Calculated properties

CaEu (space group P-6m2, no. 187), (11-20) surface plane, 11.7 Å thin film by DFT-PBE -> largest atomic spin magnetic moment 7.132 μB